crystal  symmetry  system  functional  remark  result  expt.
Hf₃Se₅S  -  atomically thin sheet  PBEsol  -  EA 5.05 eV  -
ScGe2SbTe5  P3m1  neutral Te-on-Ge antisite (site 1 of 2), 36-atom cell  rev-vdW-DF2  doubtful: the moment doesn't fit the electron count, so bands are partly filled on this k-mesh  total spin magnetic moment of the cell 1.334 μB; largest on-site spin moment 0.270 μB  -
CuNi₂Co₂  Immm, #71  -  MACE-MPA-0 (machine-learned potential)  -  heat of formation 0.03 eV atom⁻¹  -
SnGe  Fmmm  (100) surface, 5.5 Å film  PBE  -  workfunction 4.02 eV  -
MoWTa(010) slab  Cmmm, #65  13.5 Å film  PET-MAD-S 1.6 (machine-learned potential)  -  surface energy σ 3.23 J/m²  -
K2RhF6  P-3m1  neutral K vacancy, 27-atom cell  PBEsol  -  D(E) averaged from about 0.4 eV below to about 0.4 eV above EF 0.535 states/eV per atom; spin polarization around the Fermi energy -74.30 %; total spin magnetic moment of the cell 4 μB; largest on-site spin moment 0.670 μB  -
delta-TiH₂(111) slab  Fm3̄m, #225  23.0 Å film  LDA  doubtful: it includes the strain energy of another functional's geometry  surface energy σ 1.85 J/m²  -
InGaSe2  Pm  sheet, 2 layers  LDA  doubtful  ionization energy 5.81 eV  -
ordered WS₀.₂₅Se₁.₇₅  Pm, #6  neutral W vacancy defect (VW) (site 2 of 4), 24-atom cell, from the pure elements  rVV10  -  defect formation energy 4.10 eV  -
TiS₂  P3̄m1, #164  atomically thin sheet, 1 layer  LDA  doubtful  workfunction 5.98 eV  -
Janus PtSSe  -  Cl-for-S substitution (ClS), 25% Cl  rev-vdW-DF2  -  D(E) averaged from about 0.4 eV below to about 0.4 eV above EF 0.326 states/eV per atom  -
Cs₂FI(100) slab  P4/mbm, #127  13.1 Å film  vdW-DF-C09  -  surface energy σ 0.27 J/m²  -
Sn₅GeS₃Se₃  -  atomically thin sheet  PBE  doubtful  ionization energy 4.67 eV  -
TaYO₄  P2₁/c, #14  -  RPBE  -  computed energy gap 2.87 eV  TaYO4 (phase not stated): optical gap 5.1 eV (absorbance spectrum)
NbTiSiGe  Cm, #8  neutral Ge vacancy defect (VGe), 32-atom cell, from the pure elements  r2SCAN  -  defect formation energy 2.06 eV  -
CsGaS2-mC16  C2/c  (001) surface, 8.3 Å film  PBE+D3  -  ionization energy 5.24 eV  -
ReLiSrBaO₆  F4̄3m, #216  -  PBE  -  K0 89 GPa  -
ordered SbAsSe₁.₅Te₁.₅  Cm, #8  Bi-for-Se substitution (BiSe) (site 1 of 3), 1 in 9  PBE+D3  doubtful: it includes the strain energy of another functional's geometry  energy of substitution 1.44 eV  -
ordered In₀.₅Ga₀.₅As  R3m, #160  -  PBE  -  a 4.221 Å; length of lattice vector c 41.46 Å  -
Si₂GeC  P4̄m2, #115  -  LDA  doubtful: the cell and its end members may not have kept one structure  excess enthalpy over a mechanical mixture of F4̄3m SiGe and F4̄3m SiC 413.9 meV per atom  -
Cr₂NaS₄(110) slab  P2/m, #10  9.0 Å film  PBE  -  workfunction 5.03 eV  -
Zn₃AlGa₄  Imm2, #44  -  PBE  -  average volume per atom 18.5 Å^3/atom  -
Ir2P  -  (111) film, about 10 Å thick, with Co for the outermost Ir  r2SCAN  -  net magnetization 0.36 μB/atom  -
SrZnAlSi2  P3m1  (11-20) surface, 4.2 Å film  PBE  -  D(E) averaged from about 0.2 eV below to about 0.2 eV above EF 1.041 states/eV per atom  -
YVS6  Pm  sheet, 2 layers  rev-vdW-DF2  -  cleaving energy 0.42 J/m²  -
Ni₂B  I4/mcm, #140  -  PBEsol  -  D(E) averaged from about 0.4 eV below to about 0.4 eV above EF 0.641 states/eV per atom  -
V2CP MAX phase  P63/mmc  (11-20) surface, 4.6 Å film  WC  -  computed energy gap 0.00 eV  -
B20 MnSi  -  neutral Si vacancy defect (VSi), 32-atom cell  PBEsol  -  average nearest-neighbor outward relaxation at the defect site -0.029 Å; maximum change in position of a host atom 0.056 Å  -
Cd₆S₅Te  P3m1, #156  -  PBE+D3(BJ)  -  heat of formation -0.61 eV atom⁻¹  -
SnTiSiO₆  P1, #1  -  TPSS  doubtful: it includes the strain energy of another functional's geometry  excess enthalpy over a mechanical mixture of C2 TiSi₂O₆ and C2 TiSn₂O₆ 74.40 meV per atom  -
GaInNAs  P3m1, #156  -  PBE  -  D(E) averaged from about 0.4 eV below to about 0.4 eV above EF 0.083 states/eV per atom  -
ordered Mg₀.₂₅Zn₀.₇₅O  Pm3̄m, #221  -  PBEsol  -  ρ_calc 6.108 g/cm³; nearest-neighbor distance averaged over all atoms 2.130 Å; a 4.260 Å; mean separation ⟨d⟩ between magnesium and its 6 closest neighbors 2.130 Å; mean separation ⟨d⟩ between zinc and its 6 closest neighbors 2.130 Å  -